r2SCAN+rVV10 gives the reaction Ru(tmm)(CO)3 → Ru(tmm)(CO)2* + CO* (Ru(tmm)(CO)3 = tricarbonyl(trimethylenemethane)ruthenium) on bare NiAl(110) (0.92 nm² cell) a Bader atomic charge of the Ni atom taking part in the reaction, at the transition state of -1.16 e, a Bader atomic charge of the Ru atom taking part in the reaction, at the transition state of 0.38 e and a Bader atomic charge of the C atom taking part in the reaction, at the transition state of 0.75 e.
r2SCAN+rVV10 predicts that the reaction Ru(tmm)(CO)3 → Ru(tmm)(CO)2* + CO* (Ru(tmm)(CO)3 = tricarbonyl(trimethylenemethane)ruthenium) at a full inhibitor layer of butanethiol (bound by BuSH → C4H9S* + H*; 4.4 per nm²) on bare NiSi(010), in the setting Pnma, whose b is the shortest axis (1.13 nm² cell) (remark: the slab has a lower form) has a Bader atomic charge of the Ni atom taking part in the reaction, at the transition state of -0.31 e, a Bader atomic charge of the Ru atom taking part in the reaction, at the transition state of 0.81 e and a Bader atomic charge of the C atom taking part in the reaction, at the transition state of 1.16 e.